Calculated properties

| crystal | symmetry | system | theory | remark | result |
|---|---|---|---|---|---|
| hexagonal FrTh2As3 | P-6m2, hexagonal | - | r2SCAN+rVV10 | - | lowest formation energy of an A_B + B_A antisite defect pair 4.76 eV |
| NdHfGeTaO8 | C2 | - | HSE | 4f levels left out | theoretical direct gap E_g^dir 5.69 eV |
| triclinic Cu3Cd2Zn2Al3Te8Se2 | P1, triclinic | interstitial H (H_i) | r2SCAN, against HSE06's band edges | - | donor ionization energy ΔE_D from the conduction band edge 1.22 eV; deepest defect level measured from the nearest band edge 0.73 eV; acceptor transition level relative to the valence band maximum 0.73 eV; formation energy of interstitial H⁺ with the Fermi level at the valence band maximum 0.97 eV |
| cubic Sr2Ir3O8 | P4132, cubic | - | r2SCAN+rVV10 | - | V/N 14.3 Å³/atom |
| monoclinic ZnAl2SnN4 | Pc, monoclinic | - | r²SCAN | - | mass per unit volume 5.16 g/cc; cohesive energy 4.74 eV per atom |
| VRe2N2 | P63/mmc | - | r²SCAN | - | shear modulus 252 GPa; Young's modulus 625 GPa |
| Li4Mg7Co2Ni12Cu4Bi16 | R-3m | - | r²SCAN | - | maximum on-site magnetic moment 1.19 μ_B; saturation magnetisation μ_0M_s 0.00 T; absolute value of the spin polarization at E_F 0.00 %; energetic preference for ferromagnetism over the lowest-lying alternative ordering -10 meV per magnetic atom |
| IrCu3 | Pmmn | - | r²SCAN | - | bulk modulus B_0 196 GPa |
| (11-20)-oriented trigonal HfTi2Sn3B2O9N2 surface | P312, trigonal | - | r²SCAN | - | γ_surf 1.07 J m-2 |
| hexagonal Ti3Ga2B4 | P-6m2, hexagonal | - | GGA-PBEsol | - | heat of formation -0.84 eV per atom |
| tetragonal MgCuGe | P4/nmm, tetragonal | - | r²SCAN | - | net magnetic moment μ 0.00 Bohr magnetons per atom |
| hexagonal CaCu5 | P6/mmm, hexagonal | - | r²SCAN | - | heat of formation -0.12 eV per atom |
| GaAl3Te6 | P-1 | - | r²SCAN | - | bulk modulus B_0 12 GPa |
| monoclinic Be2GaSi2N5 | Cc, monoclinic | - | r²SCAN | - | mass per unit volume 3.99 g/cc; decomposition energy (negative if stable) 34 meV per atom; cohesive energy 5.59 eV per atom |
| tetragonal PdPtAu | P4/nmm, tetragonal | - | r²SCAN | the magnetic order is undecided | maximum on-site magnetic moment 0.46 μ_B; saturation magnetisation μ_0M_s 0.17 T; absolute value of the spin polarization at E_F 39 %; energetic preference for ferromagnetism over the lowest-lying alternative ordering 0.0 meV per magnetic atom |
| Sc5Ge4 | P41212 | interstitial He | r²SCAN | - | binding energy (BE) of one additional He atom -1.66 eV; change in cell volume induced by one extra helium atom 5.2 Å³; change in total cell magnetisation on addition of one helium atom 0.00 μ_B |
| cubic KLaBiSb3O11 | P23, cubic | - | r2SCAN+U | - | heat of formation -2.03 eV per atom |
| triclinic Ba24AuIn16P31 | P1, triclinic | - | HSEsol | - | heat of formation -0.91 eV per atom |
| (001)-oriented monoclinic lanthanum tritelluride surface | P21/m, monoclinic | - | r2SCAN+D4 | - | γ_surf 0.20 J m-2 |
| SrLa2O4 | Pnma | - | HSE | - | theoretical energy band gap 4.71 eV |
| monoclinic Ag2Te3O8 | P21/c, monoclinic | - | r²SCAN | - | V/N 15.1 Å³/atom |
| tetragonal Sc2GaTe | I41/amd, tetragonal | - | r²SCAN | - | theoretical energy band gap 0.00 eV |
| (110)-oriented orthorhombic Mn5FeCo6 surface | Cmmm, orthorhombic | - | r²SCAN | - | electron work function 4.02 eV |
| monoclinic CASN | Cc, monoclinic | - | r²SCAN | - | shear modulus 101 GPa; Young's modulus 256 GPa |
| monoclinic SbTeSe | C2/m, monoclinic | - | r2SCAN+rVV10 | - | V/N 30.7 Å³/atom |
| tetragonal Li2PbHgTe4 | I-42m, tetragonal | - | r2SCAN+rVV10 | - | heat of formation -0.48 eV per atom |
| LaTiGe3 | P63/mmc | - | r²SCAN | - | theoretical energy band gap 0.00 eV |
| trigonal YRhMoO6 | P-31c, trigonal | - | HSE | - | theoretical energy band gap 2.47 eV |
| (010)-oriented monoclinic Sr2TaN3 surface | C2/c, monoclinic | - | r2SCAN+rVV10 | - | γ_surf 0.90 J m-2 |
| cubic CaFe3C | Pm-3m, cubic | - | r²SCAN | - | heat of formation 0.37 eV per atom |
| orthorhombic YCoSi2 | Cmcm, orthorhombic | - | r²SCAN | - | V/N 16.1 Å³/atom |
| trigonal RhTi3V4S14 | P3, trigonal | - | r²SCAN | - | V/N 18.3 Å³/atom |